First-principles data

GW (G0W0 from HSE06) predicts that Te substituting for Cl in PbCO2Cl (space group C2/m) (1 in 8) has a calculated gap between filled and empty levels of 2.163 eV. r2SCAN+SOC predicts that Cd substituting for In in ZnIn2 (space group Fm-3m) (1 in 16) (remark: doubtful: it includes the strain energy of another functional's geometry) has a substitution energy of 0.04 eV.